Computed values

Crystal; Space group; Case; Functional; Calculated smallest direct gap [eV]
BaAl2ZrO6; R32; on the lattice of BaAl2TiO6; r2SCAN; 3.402
In₃Ga₂As₂Sb₃; No. 5; at the lattice parameters of In₃Ga₂P₂Sb₃; TASK; 0.807